First-principles data

1. ordered Mg0.6Zn0.4O [I4/mmm]: r2SCAN calculated smallest direct gap 3.884 eV
2. AuInSe2 [C2]: PBEsol hole mass (harmonic mean over directions) 0.351 m_e, shear modulus (Hill average) 9.66 GPa, Young's modulus (Hill average) 26.05 GPa, Poisson's ratio (Hill average) 0.348, longitudinal speed of sound in a polycrystal 2.329 km/s